niobium-doped rutile GeO₂ (P42/mnm), 4.17% Ge-site substitution, 1.5×10²¹ cm⁻³, neutral dopants in a periodic supercell, undoped r2SCAN lattice parameters, without SOC
functional: TASK on r2SCAN geometries
remark: not checked against measurements
centroid of the majority-spin Nb d resonance in the conduction band, measured from the valence band maximum: 4.41 eV
bottom of the Nb d level in the majority-spin channel of the conduction band, relative to the valence band maximum: 4.22 eV
top of the majority-spin Nb d level in the conduction band above the valence band edge: 4.56 eV
occupation of the Nb d level in the conduction band in the majority-spin channel: 0.0 %
Nb character of the majority spin Nb d-derived conduction-band level: 75 %

MgZnO2 (Pmc21) with Nb on 12.5% of the Zn sites (2.6×10²¹ cm⁻³), ordered alloy, periodic array of neutral dopants, at the undoped r2SCAN lattice, site symmetry m, no spin-orbit coupling
functional: LAK on r2SCAN geometries
remark: not checked against measurements; the host is distorted throughout the cell; another form is close in energy, and other methods may prefer it
centroid of the majority-spin Nb d resonance in the conduction band, measured from the valence band maximum: 5.00 eV
bottom of the Nb d level in the majority-spin channel of the conduction band, relative to the valence band maximum: 4.21 eV
top of the majority-spin Nb d level in the conduction band above the valence band edge: 5.54 eV
occupation of the Nb d level in the conduction band in the majority-spin channel: 0.0 %
Nb character of the majority spin Nb d-derived conduction-band level: 63 %